DFT results

compound & case & theory & remark & result \\
\hline
bare ruthenium(0001) & tricarbonyl(trimethylenemethane)ruthenium adsorbed on a full inhibitor layer of HCOOH (bound by HCOOH → CHO2* + ½ H2; 7.6 per nm²), 1.57 nm² cell, gas at 10 Pa & transition-state theory on optB88-vdW//r2SCAN+rVV10 & not checked against measurements; with estimated vibrations & log10(θ) at adsorption-desorption equilibrium for the intact molecule, 250 °C, reactions ignored -7.9 \\
amorphous Si3N4 with 4.3 NH2 and 4.3 NH per nm² & HfCl4 adsorbed on a full inhibitor layer of pivalic acid (bound by tBuCOOH + NH2* → C5H9O2* + NH3; 3.4 per nm²), less one molecule per cell,, 1.16 nm² cell, gas at 10 Pa & transition-state theory on rev-vdW-DF2//r2SCAN+rVV10 & not checked against measurements; one patch of a glass that a learned potential made; the slab has a lower form; with estimated vibrations & log10(θ) at adsorption-desorption equilibrium for the intact molecule, 250 °C, reactions ignored -4.7 \\
amorphous SiO2 with 4.1 OH per nm² & Mo(CO)6 adsorbed on a full inhibitor layer of 1,2,4-triazole (bound by triazole + OH* → C2H2N3* + H2O; 3.4 per nm²), less one molecule per cell,, 1.45 nm² cell, gas at 10 Pa & transition-state theory on r2SCAN+rVV10 & not checked against measurements; one patch of a glass that a learned potential made; the slab has a lower form; with estimated vibrations & log10(θ) at adsorption-desorption equilibrium for the intact molecule, 250 °C, reactions ignored -6.7 \\
amorphous Al2O3 with 7.2 OH per nm² & MoOCl4 adsorbed on a full inhibitor layer of (dimethylamino)trimethylsilane (bound by SiMe3(NMe2) + H* → SiC3H9* + C2H7N; 2.7 per nm²), 1.11 nm² cell, gas at 10 Pa & transition-state theory on optB88-vdW//r2SCAN+rVV10 & not checked against measurements; one patch of a glass that a learned potential made; the slab has a lower form; with estimated vibrations & log10(θ) at adsorption-desorption equilibrium for the intact molecule, 400 °C, reactions ignored -6.7 \\
bare copper(111) & ethanethiol adsorbed, 0.88 nm² cell, gas at 10 Pa & transition-state theory on optB88-vdW//r2SCAN+rVV10 & not checked against measurements & log10(θ) at adsorption-desorption equilibrium for the intact molecule, 250 °C, reactions ignored -5.2 \\
amorphous HfO2 with 6.7 OH per nm² & bis(ethylcyclopentadienyl)ruthenium adsorbed on a full inhibitor layer of aniline (bound by aniline + OH* → C6H6N* + H2O; 4.2 per nm²), 1.19 nm² cell, gas at 10 Pa & transition-state theory on optB88-vdW//r2SCAN+rVV10 & not checked against measurements; one patch of a glass that a learned potential made; with estimated vibrations & log10(θ) at adsorption-desorption equilibrium for the intact molecule, 250 °C, reactions ignored -5.5 \\
bare tungsten(110) & (tert-butylimido)tris(dimethylamido)tantalum adsorbed on a full inhibitor layer of (dimethylamino)trimethylsilane (bound by SiMe3(NMe2) → SiC5H14N* + ½ H2; 2.0 per nm²), less one molecule per cell,, 1.48 nm² cell, gas at 10 Pa & transition-state theory on r2SCAN+rVV10 & not checked against measurements; with estimated vibrations & log10(θ) at adsorption-desorption equilibrium for the intact molecule, 250 °C, reactions ignored 0.0 \\
TiN (100), bare & Mo(C6H6)2 adsorbed on a full inhibitor layer of bis(dimethylamino)dimethylsilane (bound by SiMe2(NMe2)2 → SiC4H12N* + C2H6N*; 1.1 per nm²), 1.78 nm² cell, gas at 10 Pa & transition-state theory on optB88-vdW//r2SCAN+rVV10 & not checked against measurements; a structure isn't fully relaxed; its electronic state is in doubt; with estimated vibrations & log10(θ) at adsorption-desorption equilibrium for the intact molecule, 250 °C, reactions ignored -5.3 \\
bare molybdenum(110) & bis(tert-butylimido)bis(dimethylamido)molybdenum adsorbed on a full inhibitor layer of ethanol (bound by EtOH → C2H5O* + ½ H2; 5.9 per nm²), less one molecule per cell,, 1.54 nm² cell, gas at 10 Pa & transition-state theory on r2SCAN+rVV10 & not checked against measurements; the reference layer relaxed to a lower form; with estimated vibrations & log10(θ) at adsorption-desorption equilibrium for the intact molecule, 250 °C, reactions ignored -9.3 \\